Calculated properties

Within hybrid DFT (HSE06), Hf_In in Al3InAs4 (No. 215) (an ordered alloy) is found to have a shortest Hf–As bond length, q = +1 of 2.59 Å, a Hf dopant offset from the lattice site at q = +1 of 0.02 Å, a shortest Hf–As bond length, q = 0 of 2.61 Å and a Hf dopant offset from the lattice site at q = 0 of 0.01 Å.